Computed values

When a (001) slab of baddeleyite-type NbON (N termination above O, from the bulk band edges) is calculated with r2SCAN, the conduction band minimum below the vacuum level is 5.1 eV.

In the lab, In2Se3 (α) shows an electron affinity of 3.6 eV (nanostructure, 57 nm thick nanosheet). We ran HSE06 on a (101̄0) slab of trigonal In₂Se₃ (space group P3̄m1) (Se (out of InSe) termination above In (out of InSe) and Se, from the bulk band edges) and found that its conduction band minimum below the vacuum level is 5.8 eV.

We ran r²SCAN+U on the (100) surface of RbCrV2O7 (space group P2/c) (ending in half a plane of Rb over O, from the bulk band edges) and found that its conduction band minimum below the vacuum level is 2.1 eV.

When a (100) slab of cubic MoScF₆ (space group Fm3̄m) (half a layer of F termination above ScMoF₄ and 2 F, from the bulk band edges) is calculated with r²SCAN+U, the conduction band minimum below the vacuum level is 4.0 eV.

When a (0001) slab of rhombohedral CaBa₂B₆O₁₂ (space group R3̄c) (Ba termination above B₃O₆, from the bulk band edges) is calculated with HSE06, the conduction band minimum below the vacuum level is -0.2 eV.

When a (101̄) slab of monoclinic NdSBr (space group P2₁/c) (Br termination above Nd, from the bulk band edges) is calculated with r²SCAN+rVV10 (remark: 4f levels left out), the conduction band minimum below the vacuum level is 3.2 eV.

We ran r²SCAN+rVV10 on the (101) surface of InGaSb2 (space group I-42d) (ending in half a plane of Sb over Ga, from the bulk band edges) and found that its conduction band minimum below the vacuum level is 4.3 eV.

We ran r²SCAN+rVV10 on a (310) slab of monoclinic PdSe₂O₅ (space group C2/c) (Se (out of SeO₂) termination above 2 O, O, 2 O (out of SeO₂) and Pd₂Se₂, from the bulk band edges) and found that its conduction band minimum below the vacuum level is 4.2 eV.

When a (111̄) slab of monoclinic Cu₂GeS₃ (CuGe termination above 2 S and CuGe, from the bulk band edges) is calculated with HSE06, the conduction band minimum below the vacuum level is 4.0 eV.

When a (112) slab of tetragonal InPS₄ (space group I4̄) (S termination above 2 S, from the bulk band edges) is calculated with HSE06, the conduction band minimum below the vacuum level is 4.2 eV.

We ran HSE06 on a (331̄) slab of monoclinic Al₂GaAs₃ (space group Cc) (Al2GaAs3 termination above Al2GaAs3, from the bulk band edges) and found that its conduction band minimum below the vacuum level is 3.6 eV.

When a (100) slab of monoclinic BiKP₂S₇ (space group P2₁/c) (S termination above S and BiS, from the bulk band edges) is calculated with HSE06, the conduction band minimum below the vacuum level is 3.8 eV.

When the (100) surface of Mg3NF3 (space group Pm-3m) (ending in Mg2NF over MgF2, from the bulk band edges) is calculated with r2SCAN, the conduction band minimum below the vacuum level is 0.7 eV.

We ran r²SCAN+rVV10 on a (001) slab of orthorhombic HgTlAsS₃ (space group Cmce) (Tl termination above AsS₂, from the bulk band edges) and found that its conduction band minimum below the vacuum level is 3.3 eV.

When a (001) slab of double perovskite ScCa₂SbO₆ (Ca₂O₂ termination above 2 O, from the bulk band edges) is calculated with r2SCAN, the conduction band minimum below the vacuum level is 0.5 eV.

We ran r2SCAN on a (100) slab of monoclinic HgNd₂O₄ (space group C2/m) (O termination above O and NdHg, from the bulk band edges) (remark: 4f levels left out) and found that its conduction band minimum below the vacuum level is 3.5 eV.

We ran r2SCAN on a (011̄2) slab of rhombohedral ZnBa₂TeO₆ (space group R3̄m) (Ba termination above O, from the bulk band edges) and found that its conduction band minimum below the vacuum level is 2.0 eV.

We ran r2SCAN on the (100) surface of Co4SnS8 (space group F-43m) (ending in 2 S over 2 Co, from the bulk band edges) and found that its conduction band minimum below the vacuum level is 5.1 eV.

When a (001) slab of monoclinic Sc₃YO₆ (space group P2₁/m) (O termination above ScO, from the bulk band edges) is calculated with HSE06, the conduction band minimum below the vacuum level is 2.2 eV.

When the (001) surface of K2NdP2S7 (space group P21/c) (ending in KS over P, from the bulk band edges) is calculated with HSE06 (remark: 4f levels left out), the conduction band minimum below the vacuum level is 2.8 eV.

When a (100) slab of orthorhombic Hg₂GeO₄ (space group Fddd) (2 O termination above Hg₂Ge, from the bulk band edges) is calculated with r2SCAN, the conduction band minimum below the vacuum level is 5.5 eV.

We ran HSE06 on a (101) slab of triclinic AlBi₂Se₂BrCl₄ (space group P1̄) (half a layer of Br termination above Cl, from the bulk band edges) and found that its conduction band minimum below the vacuum level is 5.1 eV.

When a (101̄1) slab of rhombohedral Sn₃Sr₁₄As₁₂ (space group R3) (Sr termination above As, from the bulk band edges) is calculated with r²SCAN+rVV10, the conduction band minimum below the vacuum level is 2.7 eV.

We ran HSE06 on a (100) slab of orthorhombic CsP₇ (space group Pbcm) (P termination above 2 P, from the bulk band edges) and found that its conduction band minimum below the vacuum level is 3.1 eV.

When a (010) slab of monoclinic GeSiS₃ (space group P2₁/c) (S termination above Ge, from the bulk band edges) is calculated with r²SCAN+rVV10, the conduction band minimum below the vacuum level is 4.1 eV.

We ran HSE06 on the (101) surface of Sc2VO4(AsO4) (space group I-4m2) (ending in Sc over 2 O, O and VO, from the bulk band edges) and found that its conduction band minimum below the vacuum level is 2.8 eV.

When a (010) slab of orthorhombic ZnBaCl₄ (space group Pbcn) (2 Cl termination above Ba, from the bulk band edges) is calculated with r²SCAN+rVV10, the conduction band minimum below the vacuum level is 2.3 eV.

We ran HSE06 on a (110) slab of alpha-CsCl (CsCl termination above CsCl, from the bulk band edges) and found that its conduction band minimum below the vacuum level is 0.0 eV.

Measurements on Ta2Bi2SrO9 (Cmc21) find an electron affinity of 3.4 eV (film, XPS). We ran r2SCAN on a (010) slab of orthorhombic Ta₂Bi₂SrO₉ (space group Aea2) (2 O termination above Ta, from the bulk band edges) and found that its conduction band minimum below the vacuum level is 4.2 eV.

When the (011) surface of SiB3 (space group Imma) (ending in 2 B over SiB3, from the bulk band edges) is calculated with HSE06, the conduction band minimum below the vacuum level is 4.5 eV.

We ran r²SCAN+rVV10 on a (101) slab of orthorhombic Rb₂Se₅ (space group P2₁2₁2₁) (Se termination above Se, Se and RbSe, from the bulk band edges) and found that its conduction band minimum below the vacuum level is 3.6 eV.

We ran HSE06 on the (110) surface of BaMg2Ti2O7 (space group Imm2) (ending in half a plane of Ba over O, from the bulk band edges) and found that its conduction band minimum below the vacuum level is 1.4 eV.